CuSb3P6O24 (space group R3) by r2SCAN => incompressibility 74 GPa
Ag2CuMg4 (space group R-3m) by r2SCAN => heat of formation -0.09 eV per atom
CsPbVI6 (space group P1) by r2SCAN+U+rVV10 => VB effective density of states at 300 K 1.4e+20 cm^-3, energy separation to the next valence band of the same spin 0.05 eV, energy separation between the spin-up and spin-down valence-band maxima 0.06 eV
NbTa14Ti (space group Cmmm) by r2SCAN => magnitude of CQ(Nb) 8.73 MHz, position of the highest-frequency peak in the niobium NQR spectrum 1.37 MHz
TiMn2Se4 (space group Cm) by r2SCAN => Fermi-level density of states 0.10 per eV per atom
TcCl4F (space group P-1) by r2SCAN+rVV10 => volume per atom 23.4 A^3/atom
C8H5NiS5 (space group P2_1) by r2SCAN+rVV10 => number of 3d electrons per nickel atom in filled states 8.5, occupied Ni 3d band center relative to the valence band maximum -2.77 eV, number of 2p electrons per carbon atom in filled states 3.1, number of 1s electrons per hydrogen atom in filled states 0.7, occupied H 1s band center relative to the valence band maximum -7.63 eV, number of 3p electrons per sulfur atom in filled states 4.0
SrMnInBr5 (space group C2/c) by r2SCAN+U+rVV10 shifted to the HSE06 gap => photon energy at which the direct absorption coefficient reaches 1 μm⁻¹ 4.34 eV, calculated onset–gap separation (E_onset − E_gap) 0.10 eV, photon energy at which the direct absorption coefficient reaches 10 μm⁻¹ 4.52 eV, absorption coefficient at 589 nm from direct transitions 0.00 per μm, theoretical maximum power conversion efficiency of a 0.5 μm thick solar cell from direct absorption 0.0 %